Calculations on TiRu$_{4}$Si$_{3}$ (I4$_{1}$/amd) with r2SCAN meta-GGA yield a ρ of 8.74 g/cm3, an energy relative to the most stable decomposition products of 4 meV atom⁻¹, a cohesive energy per atom of 6.28 eV atom⁻¹ and an electronic DOS g(E$_{F}$) of 0.04 per eV per atom.
With AMSET without the carriers' screening of phonons (r2SCAN's bands fitted to HSE06's, with spin-orbit coupling), we obtain for Cd4BeSe5 (I-4) a μ$_{n}$ at 600 K from AMSET of 121 cm²/(V s), an AMSET-calculated power factor (PF) at 600 K, maximised over electron concentration of 3.9 μW/(cm K²), a Seebeck coefficient calculated with AMSET at 600 K and an electron concentration of 10¹⁹ cm⁻³ of -158 μV/K, a maximum figure of merit zT under electron doping at 600 K using an assumed lattice thermal conductivity of 0.19, an AMSET-calculated n-type mobility at 600 K along the axis with the second-highest mobility of 121 cm²/(V s) and a polar optical phonon scattering rate of electrons in the pure crystal at 600 K of 90.5 per ps.
Calculations on KNbO$_{2}$ (P6$_{3}$/mmc) with r2SCANh yield a net spin moment of 0.00 Bohr magnetons per atom.
With DFT (PBEsol), we obtain for Cu$_{2}$GeO$_{3}$ (Cmc2$_{1}$) a shear elastic modulus of 12 GPa and an elastic modulus of 34 GPa.